Simulation summary

With non-SCC DFTB (tight binding), we obtain for willemite-II Si3N4 (I-43d) (+1.5% uniaxial strain along [001]) an energy relative to the unstrained structure of 1.918 meV per atom and an applied uniaxial stress (σ > 0 for tension) of 4.383 GPa. With DFT-PBE, we obtain for CsSnClIBr (P4/mmm, #123) (uniaxially strained by +2.4% along [100], zero transverse strain) (remark: doubtful) an energy relative to the unstrained structure of 2.643 meV per atom. Calculations on CoNiSi$_{4}$ (R-3m, #166) (uniaxially strained by +1.5% along [11-20], zero transverse strain) with MACE-MPA-0 (machine-learned potential) yield an energy relative to the unstrained structure of 2.594 meV per atom and an applied uniaxial stress (σ > 0 for tension) of 4.112 GPa. With DFT-PBE, we obtain for ordered Hf$_{0.5}$Zr$_{0.5}$Ge$_{0.5}$Si$_{0.5}$O$_{4}$ (I-4, #82) (+1.6% equibiaxial strain in (001), other strain components zero) an energy relative to the unstrained structure of 9.159 meV per atom and an average in-plane stress (σ$_{xx}$ + σ$_{yy}$)/2 (tensile > 0) of 8.545 GPa. With GFN1-xTB (tight binding), we obtain for zinc-blende InP (F-43m) (+2% uniaxial strain along [111], other dimensions held) an energy relative to the unstrained structure of 3.667 meV per atom and an applied uniaxial stress (σ > 0 for tension) of 2.187 GPa. With PET-OMAD-S (machine-learned potential), we obtain for W$_{2}$MoSi$_{6}$ (C2/m, #12) (-1.5% equibiaxial strain in (001)) an energy relative to the unstrained structure of 9.301 meV per atom and an average in-plane stress (σ$_{xx}$ + σ$_{yy}$)/2 (tensile > 0) of -7.594 GPa. Calculations on NaLiMn$_{3}$O$_{6}$ (C2, #5) (+3% strain applied along the [100] axis) with CHGNet 0.3.0 (machine-learned potential) yield an energy relative to the unstrained structure of 3.897 meV per atom and an applied uniaxial stress (σ > 0 for tension) of 3.776 GPa. With PET-MAD-S 1.6 (machine-learned potential), we obtain for Ag$_{2}$CuSn (P2$_{1}$/m, #11) (+2% equibiaxial strain in (001)) an energy relative to the unstrained structure of 2.388 meV per atom and an average in-plane stress (σ$_{xx}$ + σ$_{yy}$)/2 (tensile > 0) of 1.165 GPa.